Computed values

silver scandium molybdenum oxide (AgScMoO₅) [P4̄, no. 81]
functional: DFT-r2SCAN
calculated density: 3.42 g cm⁻³
signed distance to the hull of all other phases (positive above): 74 meV per atom
atomisation energy per atom: 5.60 eV per atom